First-principles data

[harmonic transition-state theory on r2SCAN+rVV10//rev-vdW-DF2] reaction SiH3SiH2* → SiH3* + SiH2* on Si/Ti-terminated C54-TiSi2(131) (axes a < b < c) (remark: the same calculation in rev-vdW-DF2 missed its lab check on barriers; an adsorbate has partly split): log10 k_f(200 °C) in s⁻¹ = 12.0, log10 k_f(300 °C) in s⁻¹ = 12.1, log10 k_f(400 °C) in s⁻¹ = 12.2
[r2SCAN with semicore states] amorphous In-Zn oxide (In:Zn = 1:3), O atom (bonded to 4 Zn at 1.92 to 2.02 Å), defect-free, quenched sample 1 (remark: such values missed their lab check; a learned potential made the glass): ¹⁷O quadrupole coupling constant (C_Q) = 2.09 MHz